DFT results

Ge–H bond cleavage in the germanium cluster model Ge(GeH3)F2-H by HF2⁻ in aqueous solution, 3 added explicit waters, c(etchant) = 1 mol/L, along the associative path
functional: B3LYP-D4/C-PCM
remark: this method missed its lab check; ωB97M-V's barriers for Ge and SiGe are far above those from measured etch rates
G(top) − G(bottom) at 25 °C for the two points that set the ωB97M-V barrier: 123.1 kJ mol⁻¹

the aqueous cleavage of the Si-O bond of SiF3-OPO(OH)2 (a cluster model of phosphosilicate glass) by F⁻, 3 further explicit waters, etchant at 1 mol/L, associative path
functional: B3LYP-D4/C-PCM
remark: this method missed its lab check
G(top) − G(bottom) at 25 °C for the two points that set the ωB97M-V barrier: 34.8 kJ mol⁻¹

Si-Si bond scission (Si cluster model: Si(SiH3)(OH)2-SiH3, etchant: 2 × HF, solvent: water), 3 more waters included explicitly, 1 mol dm⁻³ etchant with its components already associated, proceeds associatively
functional: B3LYP-D4/C-PCM
remark: this method missed its lab check
G(top) − G(bottom) at 25 °C for the two points that set the ωB97M-V barrier: 91.2 kJ mol⁻¹

aqueous cleavage of the Ge-N bond of Ge(OH)3-NHGeH3 (a cluster model of germanium oxynitride) by F⁻, 3 added explicit waters, c(etchant) = 1 mol/L, along the associative path
functional: B3LYP-D4/C-PCM
remark: this method missed its lab check
G(top) − G(bottom) at 25 °C for the two points that set the ωB97M-V barrier: 51.0 kJ mol⁻¹

reaction of the HF2⁻ anion with Si(OH)3–GeH3 (model compound for SiGe) that cleaves the Si–Ge linkage in water, 3 added explicit waters, c(etchant) = 1 mol/L, along the associative path
functional: B3LYP-D4/C-PCM
remark: this method missed its lab check; ωB97M-V's barriers for Ge and SiGe are far above those from measured etch rates
G(top) − G(bottom) at 25 °C for the two points that set the ωB97M-V barrier: 53.1 kJ mol⁻¹

Si-C bond-breaking step in wet etching of low-k SiCOH (modeled by the SiF3-CH3 cluster) by aqueous HF2⁻, 6 added explicit waters, c(etchant) = 1 mol/L, along the associative path
functional: B3LYP-D4/C-PCM
remark: this method missed its lab check
G(top) − G(bottom) at 25 °C for the two points that set the ωB97M-V barrier: 124.0 kJ mol⁻¹

aqueous Si-Si bond oxidation reaction SiH2(OH)-SiH3 + H2O2 (cluster model of silicon), 1 M etchant, +3 explicit H2O, multi-step oxidation
functional: B3LYP-D4/C-PCM
remark: this method missed its lab check
G(top) − G(bottom) at 25 °C for the two points that set the ωB97M-V barrier: 79.0 kJ mol⁻¹

Si(OH)3-OAs(OH)2 + HF2⁻ reaction in water (Si–O cleavage, cluster model of arsenic-doped oxide), 3 added explicit waters, c(etchant) = 1 mol/L, along the associative path
functional: B3LYP-D4/C-PCM
remark: this method missed its lab check
G(top) − G(bottom) at 25 °C for the two points that set the ωB97M-V barrier: 49.1 kJ mol⁻¹

wet-etch step in which aqueous OH⁻ breaks the Si(OH)F-Si bond on a Si(100)-like edge of the H-capped Si10 cage, 3 added explicit waters, c(etchant) = 1 mol/L, along the associative path
functional: B3LYP-D4/C-PCM
remark: this method missed its lab check
G(top) − G(bottom) at 25 °C for the two points that set the ωB97M-V barrier: 67.4 kJ mol⁻¹

reaction in which HO2⁻ in water oxidizes the silicon–silicon bond of the Si model cluster SiHF2-SiH3, 1 M etchant, +3 explicit H2O, multi-step oxidation
functional: B3LYP-D4/C-PCM
remark: this method missed its lab check; another path, with a much lower barrier, may be taken instead
G(top) − G(bottom) at 25 °C for the two points that set the ωB97M-V barrier: 27.2 kJ mol⁻¹

oxidative reaction of H2O2 with the Si–H bond of the silicon model cluster SiH2(SiH3)–H in aqueous medium, one-step oxidation, [etchant] = 1 M, 3 extra explicit H2O
functional: B3LYP-D4/C-PCM
remark: this method missed its lab check
G(top) − G(bottom) at 25 °C for the two points that set the ωB97M-V barrier: 139.8 kJ mol⁻¹

the aqueous cleavage of the Ge-Si bond of Ge(SiH3)(OH)2-SiH3 (a cluster model of SiGe) by HF2⁻, no further explicit waters, etchant at 1 mol/L, associative path
functional: B3LYP-D4/C-PCM
remark: this method missed its lab check; with so few waters the separated reactants lie too high, so the etchant seems too reactive; ωB97M-V's barriers for Ge and SiGe are far above those from measured etch rates
G(top) − G(bottom) at 25 °C for the two points that set the ωB97M-V barrier: 138.8 kJ mol⁻¹